DFT results

BaPd2Au4 (I4/mmm), neutral Au-on-Ba antisite, 28-atom cell, from the pure elements; r2SCAN (remark: doubtful: two programs disagree under PBEsol); E_form 3.57 eV
NbS3SeW (P3m1, trigonal), neutral vacancy on the selenium sublattice (V_{Se}) (site 1 of 2), supercell size: 48 atoms, reference: pure elements; r2SCAN+rVV10 (remark: doubtful: the cells may differ in a second way, such as a distortion that only some of them made, so their differences needn't come from the stated change); E_form 3.32 eV